optB88-vdW//rev-vdW-DF2 gives Me-amd* + SiCl* formation from SiClN(C(CH3)(NCH3))(CH3)* on (110)-oriented, Ru/Si-terminated RuSi in its CsCl-type phase (Me-amd: N,N'-dimethylacetamidinate) (remark: not checked against measurements) a ΔEr (each adsorbed species calculated separately) of 0.46 eV. transition-state theory on HSE06-D3(BJ)//r²SCAN+rVV10 predicts that the etch step (*O)3Si(OH) + HF(g) → (*O)3SiF + H2O(g) (HF replacing OH, with a neighbouring group of the surface as the proton's relay) on amorphous SiO2 with 4.1 OH per nm² (at a site where one Si atom starts bonded to O at 1.59, O at 1.61, O at 1.64, O at 1.65 Å, 1.45 nm² cell) (remark: r2SCAN+rVV10 missed its lab check on barriers; one patch of a glass that a learned potential made; one site of one small amorphous model; the surface is metastable, as it has a lower form) has a common logarithm of the reaction frequency per free site in s⁻¹ at 250 °C, gas supplied at 1 Torr of 0.7, a common logarithm of the reaction frequency per free site in s⁻¹ at 600 °C, gas supplied at 1 Torr of 1.1, a log10 of the surface reaction rate constant in s⁻¹ at 25 °C, from the adsorbed state of -2.3, a log10 of the surface reaction rate constant in s⁻¹ at 250 °C, from the adsorbed state of 3.6 and a log10 of the surface reaction rate constant in s⁻¹ at 600 °C, from the adsorbed state of 6.7. LAK gives SrZn5 [Pnma, no. 62] (r2SCAN-relaxed structure, b < c < a) a ρ₀λ product along a (constant mean free path approximation) of 21.2 ×10⁻¹⁶ Ω m², a resistivity–mean free path product for transport along b, constant-λ approximation of 20.0 ×10⁻¹⁶ Ω m², a ρλ along the c axis at constant λ of 19.5 ×10⁻¹⁶ Ω m² and a resistivity-mean free path product ρλ in the constant-λ approximation (from the orientationally averaged conductivity) of 20.2 ×10⁻¹⁶ Ω m². harmonic transition-state theory on rev-vdW-DF2 predicts that the elementary step CCCC(CF2)O* + * → CCCC(CF)O* + F* on θ-CuAl2(001) with Al termination (remark: this method missed its lab check on barriers) has a log10 of the forward rate constant in s⁻¹ at 200 °C of 8.8, a log10 of the forward rate constant in s⁻¹ at 300 °C of 9.5 and a log10 of the forward rate constant in s⁻¹ at 400 °C of 10.0. transition-state theory on optB88-vdW//r²SCAN+rVV10 gives the reaction MoCl5 → MoCl5* (between the inhibitors) at a full inhibitor layer of acetylacetone (enol) (bound by Hacac → C5H7O2* + ½ H2; 2.5 per nm²) on bare Ru(0001) (1.57 nm² cell, gas at 10 Pa) (remark: not checked against measurements; from a constrained structure, not a true saddle; the adsorbed precursor is ionized, so this holds only at about one per cell; the inhibitors move aside, over an unknown barrier; the top may be a constrained point on the way into the layer; with estimated vibrations) a log10 of the rate constant from the adsorbed state in s⁻¹ at 400 °C of 6.6. r²SCAN predicts that wurtzite AlN with Ca on 4.17% of the cation sites and Ta on 2.08% of the cation sites (stress-free, one quasi-random Al45Ca2TaN48 cell) has a basal-plane static dielectric constant at fixed strain of 8.18 and a low-frequency dielectric constant for E ∥ c, clamped cell of 9.83. r²SCAN gives an O atom (bonded to 2 Ga and 2 Zn; 3.17 Å from the defect) at an O vacancy (charge 0; the missing O was bonded to 1 In, 1 Ga and 2 Zn; nearest metals Ga at 1.5 Å, Zn at 1.5 Å, Zn at 2.3 Å, In at 2.7 Å and Ga at 3.4 Å) in amorphous In-Ga-Zn oxide (In:Ga:Zn = 1:3:2) (remark: such values missed their lab check; a learned potential made the glass; the sign means little, as η is near 1) a C_Q(¹⁷O) of -2.20 MHz and a ηQ of 0.99. PBEsol on r²SCAN+rVV10 geometries gives (Al_Hf, V_O) defect pair at the 180° domain wall parallel to (100) in the polar orthorhombic Pca2₁ phase of HfO2 (with the tetragonal pattern reversed and the polar layers in register, charge +1, defect at (0, 0, 0) and (0.25, -0.25, 0.25) of the non-polar parent's cell, 3-fold O site, one defect per 51 Å² of wall, wall moving with oxygen crossing the cation plane) (remark: not checked against measurements; the defect changes its form as the wall passes; a layer can be half reversed, so the wall's places are only nominal; the wall slides freely from some places; uncorrected for its images' field, which can attract the wall) an overall migration barrier of the domain wall past the defect in the easier direction of 1.110 eV and a ΔE_barrier for the DW to pass the defect, overall, harder direction of 1.296 eV. CCSD(T) with measured sublimation enthalpies predicts that the reaction Mo(N(CH3)2)4(g) + 2 N2H4(g) → Mo(s) + 8 HCN(g) + 12 H2(g) has a ΔH_298K for the reaction of 7.53 eV. HSE06 gives a near-interface Si dangling bond with three C back-bonds at Al2O3/4H-SiC(0001) (0.8 Å into the 4H-SiC from interface 1, the Si face, (0001), of 4H-SiC against Al2O3, total charge 0, reaction: Si• + H2O → Si-OH + H) (remark: one path at one site in one model; an end point may not be fully relaxed; more than one step, with one saddle converged; not checked against measurements) an energy at the top of the minimum-energy path relative to the unreacted neutral dangling bond and isolated H2O of 0.35 eV. r²SCAN+rVV10 gives a shorted capacitor of polar (Pca21) ZrO2 (001) between SrO-ended SrVO3(001) electrodes (8 cation planes thick, cubic perovskite SrVO3 strained to fit the film, abrupt single-domain model, polarization counted from cubic fluorite) (remark: the same calculation in HSE06 missed its lab check; the electrode is strained by up to 6.3%; sensitive to spin) an n-type SBH (polarization away from the interface) of 1.57 eV, an EC − EF at the interface that the polarisation points towards of 1.78 eV, a p-type SBH (polarization away from the interface) of 2.83 eV and a hole Schottky barrier height with polarization pointing toward the interface of 2.62 eV. r²SCAN on HSE06 geometries predicts that a W atom occupying a Ga lattice site in β-gallia [C2/m, no. 12] (charge +2, spin 1/2, on the Ga site with 6 O at a mean 2.00 Å, about Cs symmetry, nucleus: O with 1 W at 1.91 Å and 2 Ga at 1.93 Å, 1.91 Å from the atom with the most spin) (remark: in a test radical the isotropic part was over 25% off the all-electron value) has an isotropic ¹⁷O hyperfine constant A_iso of 2.41 MHz and an A_dip(¹⁷O) (A∥ = A_iso + 2A_dip) of 1.63 MHz. HSE06 on r²SCAN+rVV10 geometries predicts that monoclinic HfO2, space group P21/c, with Si substituted on 9.38% of the cation sublattice (fully relaxed, single Hf29Si3O64 SQS) (remark: not checked against measurements; the polar phase is strongly distorted; the monoclinic phase is strongly distorted) has an energy difference from the polar Pca2_1 phase, E − E(Pca2_1) of -52.8 meV per formula unit. a collision-limit estimate on ωB97M-V//PBE0-D3(BJ) with Lindemann falloff gives the gas-phase reaction Al(hfac)(CH3)2 → Al(hfac)(CH3) + CH3 (hfac: hexafluoroacetylacetonate) (remark: not checked against measurements) an upper bound on the rate constant as log10(k/s⁻¹), 300 °C, 100 Pa N2 of -5.3. scalar-relativistic r²SCAN gives a single gas-phase pair of neutral Na and Ge atoms (lowest-energy electronic solution found, interaction potential in units of the bare nucleus–nucleus Coulomb energy) (remark: not checked against measurements) a screening function at an interatomic distance of 0.45 Å of 0.0851, a screening function at an interatomic distance of 0.5 Å of 0.0697, a screening function at an interatomic distance of 0.6 Å of 0.0490, a screening function at an interatomic distance of 0.7 Å of 0.0348, a screening function at an interatomic distance of 0.8 Å of 0.0237 and a screening function at an interatomic distance of 0.9 Å of 0.0161. transition-state theory on rev-vdW-DF2//r²SCAN+rVV10 gives the reaction O-H* + MoO2Cl2 → O-MoO2Cl* + HCl at a full inhibitor layer of ethanol (bound by EtOH + OH* → C2H5O* + H2O; 4.5 per nm²), less one molecule per cell, on hydroxylated monoclinic ZrO2(-111), with 4.5 bridging OH per nm² (1.33 nm² cell, gas at 10 Pa) (remark: not checked against measurements; a higher saddle may lie on the way; an unconfirmed saddle; with estimated vibrations) an Arrhenius activation energy of the surface reaction starting from the adsorbed state at 400 °C of 0.35 eV, a log10 of the rate constant from the adsorbed state in s⁻¹ at 400 °C of 10.6 and a log10 of the reaction probability at 400 °C of 0.0.